Simulation summary

At the HSE06 hybrid DFT level, an interstitial Mo atom in m-HfO₂ (spin state with total moment 2 μB for defect charge +2 and 1 μB for defect charge +1, metastable form of the defect at charge +1) (remark: such values missed their lab check) shows an emission FWHM at 0 K for electron capture in charge state +2 of 0.48 eV.